DFT results

β-Ga$_{2}$O$_{3}$, $\mathrm{Mn_{Ga}}$ defect, octahedral Ga site, neutral, 4 unpaired electrons, 1e20 defects/cm³, axes b < c < a by HSE06 (partly with r2SCAN force constants) + T-matrix and Boltzmann transport (remark: the same calculation in r2SCAN missed its lab check; leaves out scattering by the defect's spin or reorientation) => κ$_{L}$ along a at 300 K 11.8 W/m-K, lattice thermal conductivity along the b axis at 300 K 18.9 W/m-K, κ$_{lat}$ normal to the ab plane at 300 K 15.9 W/m-K
rutile SnO$_{2}$, $\mathrm{Mn_{Sn}}$ defect, neutral, 3 unpaired electrons, 1e20 defects/cm³, averaged over directions by HSE06 (partly with r2SCAN force constants) + T-matrix and Boltzmann transport (remark: the same calculation in r2SCAN missed its lab check; leaves out scattering by the defect's spin or reorientation) => phonon thermal conductivity k$_{ph}$ at 300 K for a Casimir length of 20 nm 11.1 W/m-K, phonon thermal conductivity k$_{ph}$ at 300 K for a Casimir length of 100 nm 20.7 W/m-K, phonon thermal conductivity k$_{ph}$ at 300 K for a Casimir length of 1000 nm 32.7 W/m-K
4H-SiC, $\mathrm{As_{i}}$ defect, 4H polytype, neutral, 1 unpaired electron, averaged over directions by HSE06 (partly with r2SCAN force constants) + T-matrix and Boltzmann transport (remark: the same calculation in r2SCAN missed its lab check; leaves out scattering by the defect's spin or reorientation; rough, as it's largely extrapolated to long waves; from a small supercell, whose images affect the defect strongly) => phonon thermal conductivity at 300 K and a defect density of 1 × 10²¹ cm⁻³ 51.4 W/m-K
GaN, $\mathrm{W_{Ga}}$ defect, charge +1, 2 unpaired electrons, no free-carrier scattering, 1e20 defects/cm³ by r2SCAN + T-matrix and Boltzmann transport (remark: this method missed its lab check on dopants that give free carriers; the defect's scattering is probably a little low; leaves out scattering by the defect's spin or reorientation) => lattice thermal conductivity perpendicular to the c axis at 300 K 96.6 W/m-K, κ$_{L}$ ∥ c at 300 K 92.0 W/m-K